{"formula": "Fe3Ni2P6TeO24", "sg": "R3, no. 146", "xc": "r2SCAN+U and HSE06", "elastic stiffness constant C15 [GPa]": 1.2}